DFT results

## amorphous In-Ga-Zn-O (In:Ga:Zn = 2:1:3), O atom (neighbours Zn at 1.94 Å (which has 4 O), In at 2.04 Å (5 O), In at 2.05 Å (5 O); 3.08 Å from the defect) at an O vacancy (charge 0; the missing O was bonded to 2 In and 1 Zn; nearest metals Zn at 1.7 Å, In at 1.9 Å, In at 2.1 Å, In at 3.3 Å and Zn at 3.5 Å)
r2SCAN ΔSCF results
remark: not checked against measurements; a learned potential made the glass; it may ionize in a larger cell
O 1s BE shift vs. mean O BE of the defect-free film: -1.06 eV

## V_O–N complex near the a-Al2O3/a-InGaZnO4 interface, 1.5 Å into the amorphous InGaZnO4 from interface 1
hybrid DFT (HSE06) results
remark: one site in one model; the passivant doesn't stay bonded at the defect; the defect moves or rebonds away from this site; its depth differs with its charge
net spin magnetic moment in charge state +4: 1 Bohr magnetons
shortest bond distance from the N atom, to a neighbouring O, charge state +4: 1.132 Å
IAO charge of the N atom, charge state +4: 0.15 e
largest local magnetic moment by Hirshfeld analysis, on N, charge state +4: 0.48 Bohr magnetons

## acac* → CH3CCHC(CH3)O* + O* step on the Al/Sc-terminated (111) facet of Al3Sc, acac: acetylacetonate
rev-vdW-DF2 results
C–O distance in the transition state, breaking bond: 1.76 Å
TS imaginary mode frequency with a frozen slab (absolute value): 355 1/cm
q_ads(TS), net Bader charge: -2.55 e
zero-point energy correction to the forward activation energy: -0.07 eV

## m-zirconium dioxide, Cd(Zr)
DFT (r2SCAN) results
cadmium Bader net charge at a total defect charge of 0: 1.36 e
cadmium Bader net charge at a total defect charge of -2: 1.37 e

## formation of the Cl⁺ fragment ion from gaseous WCl5(SH)⁺ by neutral loss of WCl4(SH)
ωB97M-V//ωB97X-D3(BJ) results
remark: not checked against measurements
D(0 K): 5.43 eV

## hexagonal ruthenium [#194], dissolved Hf
PBEsol on r2SCAN geometries results
remark: the same calculation in r2SCAN missed its lab check on differences between solutes
activation energy for vacancy-mediated diffusion at equilibrium, referenced to the most stable site: 5.02 eV

## NH2⁻ formation from GaF(NH2) by gas-phase DEA with loss of neutral GaF
r2SCAN-D4//ωB97X-D3(BJ) results
remark: not checked against measurements
thermodynamic energy threshold E_thr at 0 K: 0.73 eV

## decomposition of the PF adsorbate to F and P adatoms on mixed Ni/Si-terminated NiSi(111)
optB88-vdW//rev-vdW-DF2 results
remark: not checked against measurements
reaction energy E_rxn, non-interacting separate adsorbates: -1.75 eV

## tetragonal (P42/nmc) ZrO2 with Y on 12.5% of the cation sites and Nb on 12.5% of the cation sites, stress-free, one quasi-random Zr24Y4Nb4O64 cell
DFT (r2SCAN) results
remark: the same calculation in r2SCAN+rVV10 missed its lab check
energy relative to the polar o-phase (Pca2_1): -21.1 meV per formula unit

## a-InGaZnO4 cooled at a rate of 270 × 10¹² K/s, O atom (bonded to 2 In and 1 Ga; 3.67 Å from the defect) at an O vacancy (charge +2; the missing O was bonded to 1 In and 3 Zn; nearest metals Zn at 1.9 Å, Zn at 2.1 Å, In at 2.6 Å, Zn at 2.9 Å and Ga at 3.3 Å)
HSE06 on r2SCAN geometries results
remark: such values missed their lab check; a learned potential made the glass; includes a lasting rearrangement of the glass
NQCC C_Q for ¹⁷O: 4.64 MHz

## gas-phase reaction Ta(NEt)(OiPr)3 → Ta(NEt)H(OiPr)2 + Me2CO
ωB97M-V//PBE0-D3(BJ) results
remark: not checked against measurements
298 K reaction enthalpy: 195.6 kJ/mol
Gibbs free energy of reaction at 298 K and 1 bar: 137 kJ/mol
Gibbs free energy of reaction at 500 K and 1 bar: 96 kJ/mol
Gibbs free energy of reaction at 700 K and 1 bar: 56 kJ/mol

## a-Ga-Zn-O (cation ratio Ga:Zn = 1:1), O atom (bonded to 4 Zn at 1.96 to 2.09 Å), defect-free, quenched sample 2
r2SCAN with semicore states results
remark: such values missed their lab check; a learned potential made the glass
NQCC C_Q for ¹⁷O: 0.97 MHz

## gaseous NO2⁻, singlet, anion of: nitrogen dioxide
ωB97X-D3(BJ) results
r(N-O) (center to ligand): 1.248 Å
O–N–O angle: 117 degrees

## Si0.5Ge0.5(100)-2×1 capped with one Cl per dimer atom, etch step (*Ge)GeCl3 + Cl(g) → *Ge• + GeCl4(g) (Cl• breaking the last Ge-Ge back bond; once the site has reacted with 2 Cl2), at a site where one Ge atom starts bonded to Cl at 2.17, Cl at 2.17, Cl at 2.18, Ge at 2.57 Å, 1.22 nm² cell
r2SCAN+rVV10 results
remark: includes the strain of a crowded layer; one random arrangement of the alloy
r(Ge-Cl) at the TS, bond formed: 2.73 Å
Ge-Ge distance at the transition state, a bond that the reaction breaks: 2.70 Å
lower bound on ν‡, the imaginary frequency at the saddle point: 145 1/cm

## Mo(110) (clean surface), ordered monolayer of the phosphonic acid C8H19O3P (R-PO(OH)2 → RPO3* + H2, R = octyl), 3.58 molecules per nm², 1 per cell
BEEF-vdW on rev-vdW-DF2 geometries results
remark: not checked against measurements
energy change per molecule on reaction of the gas with the uncoated surface (negative if energy is released): -3.47 eV
Φ_bare: 4.79 eV

## complex of Mo_Te and an adjacent in-plane V_Te in a free-standing 2H-phase MoTe2 monolayer
r2SCAN+rVV10 results
remark: the same atoms are lower as another defect; not checked against measurements
Eb (positive = bound) for neutral pair from neutral constituents: 0.52 eV